DFT results

amorphous InGaZnO4 (cooled at 270 K/ps), Zn atom (bonded to 4 O at 1.94 to 2.08 Å), defect-free, quenched sample 2
functional: r2SCAN meta-GGA
remark: such values missed their lab check; a learned potential made the glass
nuclear quadrupole coupling constant C_Q of ⁶⁷Zn: -17.6 MHz
EFG tensor asymmetry: 0.44

amorphous indium gallium zinc oxide with an atomic ratio of In:Ga:Zn = 1:1:2, Zn atom (bonded to 3 O; to 4 O without the defect; 1.69 Å from the defect) at an O vacancy (charge 0; the missing O was bonded to 2 In and 2 Zn; nearest metals Zn at 1.7 Å, In at 2.0 Å, In at 2.1 Å, Zn at 2.4 Å and In at 3.2 Å)
functional: LAK on r2SCAN geometries
remark: such values missed their lab check; a learned potential made the glass
nuclear quadrupole coupling constant C_Q of ⁶⁷Zn: 25.7 MHz

amorphous indium gallium zinc oxide with an atomic ratio of In:Ga:Zn = 1:3:2, Zn atom (bonded to 6 O; to 4 O without the defect; 3.70 Å from the defect) at an O vacancy (charge +2; the missing O was bonded to 1 In, 1 Ga and 1 Zn; nearest metals Zn at 1.7 Å, Ga at 2.0 Å, In at 2.3 Å, Ga at 2.6 Å and Ga at 2.8 Å)
functional: HSE06 on r2SCAN geometries
remark: such values missed their lab check; a learned potential made the glass
nuclear quadrupole coupling constant C_Q of ⁶⁷Zn: 23.0 MHz

amorphous indium gallium zinc oxide with an atomic ratio of In:Ga:Zn = 5:1:6, Zn atom (bonded to 4 O; 2.91 Å from the defect) at an O vacancy holding one H (charge -1; as H on metal; the missing O was bonded to 1 In, 1 Ga and 2 Zn; nearest metals Zn at 2.0 Å, In at 2.1 Å, Zn at 2.3 Å, Ga at 2.4 Å and Zn at 2.9 Å)
functional: r2SCAN meta-GGA
remark: such values missed their lab check; a learned potential made the glass; it may ionize in a larger cell; metals trap two of the electrons, and in HSE06 such forms are almost never as stable as charge +1; the sign means little, as η is near 1
nuclear quadrupole coupling constant C_Q of ⁶⁷Zn: 21.2 MHz
EFG tensor asymmetry: 0.91

amorphous indium gallium zinc oxide with an atomic ratio of In:Ga:Zn = 1:3:6, Zn atom (bonded to 4 O; 3.70 Å from the defect) at an O vacancy holding one H (charge +1; as H on metal; the missing O was bonded to 2 Ga and 2 Zn; nearest metals Ga at 1.9 Å, Zn at 2.1 Å, Zn at 2.5 Å, Ga at 3.0 Å and Zn at 3.1 Å)
functional: HSE06 on r2SCAN geometries
remark: such values missed their lab check; a learned potential made the glass
nuclear quadrupole coupling constant C_Q of ⁶⁷Zn: -12.5 MHz

amorphous In-Zn oxide (In:Zn = 1:5), Zn atom (bonded to 5 O at 1.97 to 2.40 Å), defect-free, quenched sample 2
functional: LAK on r2SCAN geometries
remark: such values missed their lab check; a learned potential made the glass
nuclear quadrupole coupling constant C_Q of ⁶⁷Zn: 9.5 MHz

amorphous indium gallium zinc oxide with an atomic ratio of In:Ga:Zn = 2:1:3, Zn atom (bonded to 4 O; to 5 O without the defect; 2.25 Å from the defect) at interstitial H (charge +1; as a hydroxyl; nearest metals Zn at 2.3 Å, Zn at 2.3 Å, Zn at 2.7 Å, Zn at 2.7 Å and Ga at 2.8 Å)
functional: LAK on r2SCAN geometries
remark: such values missed their lab check; a learned potential made the glass
nuclear quadrupole coupling constant C_Q of ⁶⁷Zn: 18.2 MHz

amorphous In-Zn oxide (In:Zn = 1:3), Zn atom (bonded to 4 O; 3.46 Å from the defect) at an O vacancy (charge 0; the missing O was bonded to 2 In and 2 Zn; nearest metals Zn at 1.6 Å, In at 2.0 Å, Zn at 2.2 Å, In at 2.6 Å and Zn at 2.7 Å)
functional: HSE06 on r2SCAN geometries
remark: such values missed their lab check; a learned potential made the glass; it may ionize in a larger cell
nuclear quadrupole coupling constant C_Q of ⁶⁷Zn: 20.9 MHz

amorphous In-Ga-Zn oxide (In:Ga:Zn = 2:1:2), Zn atom (bonded to 5 O; 3.47 Å from the defect) at an O vacancy holding one H (charge +1; as H on metal; the missing O was bonded to 1 In, 1 Ga and 1 Zn; nearest metals Ga at 1.6 Å, Zn at 2.0 Å, In at 2.4 Å, Zn at 3.5 Å and Zn at 3.7 Å)
functional: HSE06 on r2SCAN geometries
remark: such values missed their lab check; a learned potential made the glass
nuclear quadrupole coupling constant C_Q of ⁶⁷Zn: -15.0 MHz

amorphous indium gallium zinc oxide with an atomic ratio of In:Ga:Zn = 1:1:4, Zn atom (bonded to 4 O at 1.93 to 2.05 Å), defect-free, melt-quenched sample 2
functional: r2SCAN with semicore states
remark: such values missed their lab check; a learned potential made the glass
nuclear quadrupole coupling constant C_Q of ⁶⁷Zn: -18.3 MHz

amorphous gallium zinc oxide with an atomic Ga:Zn ratio of 5:1, Zn atom (bonded to 4 O at 2.01 to 2.15 Å), defect-free, melt-quenched sample 1
functional: LAK on r2SCAN geometries
remark: such values missed their lab check; a learned potential made the glass; the sign means little, as η is near 1
nuclear quadrupole coupling constant C_Q of ⁶⁷Zn: 15.7 MHz

amorphous In-Ga-Zn oxide (In:Ga:Zn = 3:1:2), Zn atom (neighbours O at 1.92, 1.93, 2.01 and 2.07 Å; nearest metal Ga at 3.07 Å; 2.28 Å from the defect) at interstitial H (charge +1; as a hydroxyl; nearest metals Zn at 2.3 Å, Ga at 2.4 Å, Zn at 2.7 Å, In at 2.8 Å and Ga at 2.9 Å)
functional: r2SCAN meta-GGA
remark: such values missed their lab check; a learned potential made the glass
nuclear quadrupole coupling constant C_Q of ⁶⁷Zn: -26.0 MHz
EFG tensor asymmetry: 0.54

amorphous indium gallium zinc oxide with an atomic ratio of In:Ga:Zn = 2:1:1, Zn atom (bonded to 4 O; to 5 O without the defect; 2.55 Å from the defect) at an O vacancy (charge 0; the missing O was bonded to 1 In, 1 Ga and 1 Zn; nearest metals Ga at 1.5 Å, In at 1.9 Å, Zn at 2.5 Å, Ga at 3.4 Å and Zn at 3.5 Å)
functional: r2SCAN meta-GGA
remark: such values missed their lab check; a learned potential made the glass
nuclear quadrupole coupling constant C_Q of ⁶⁷Zn: 30.8 MHz
EFG tensor asymmetry: 0.43

amorphous In-Zn oxide (In:Zn = 1:2), Zn atom (bonded to 4 O; 2.57 Å from the defect) at interstitial H (charge +1; as a hydroxyl; nearest metals Zn at 2.4 Å, Zn at 2.6 Å, Zn at 2.6 Å, In at 2.7 Å and Zn at 2.8 Å)
functional: r2SCAN meta-GGA
remark: such values missed their lab check; a learned potential made the glass
nuclear quadrupole coupling constant C_Q of ⁶⁷Zn: -15.5 MHz
EFG tensor asymmetry: 0.69

amorphous gallium zinc oxide with an atomic Ga:Zn ratio of 1:5, Zn atom (bonded to 4 O; 3.77 Å from the defect) at interstitial H (charge -1; as a hydroxyl; nearest metals Ga at 2.4 Å, Zn at 2.5 Å, Zn at 2.5 Å, Zn at 2.6 Å and Zn at 3.0 Å)
functional: r2SCAN meta-GGA
remark: such values missed their lab check; a learned potential made the glass; it may ionize in a larger cell; metals trap two of the electrons, and in HSE06 such forms are almost never as stable as charge +1; includes a lasting rearrangement of the glass
nuclear quadrupole coupling constant C_Q of ⁶⁷Zn: -19.8 MHz
EFG tensor asymmetry: 0.69

amorphous gallium zinc oxide with an atomic Ga:Zn ratio of 1:2, Zn atom (bonded to 4 O; 3.08 Å from the defect) at an O vacancy holding two H (charge 0; as two H on metals; the missing O was bonded to 1 Ga and 3 Zn; nearest metals Zn at 1.6 Å, Ga at 1.9 Å, Zn at 1.9 Å, Zn at 3.0 Å and Zn at 3.2 Å)
functional: r2SCAN meta-GGA
remark: such values missed their lab check; a learned potential made the glass
nuclear quadrupole coupling constant C_Q of ⁶⁷Zn: 37.1 MHz
EFG tensor asymmetry: 0.32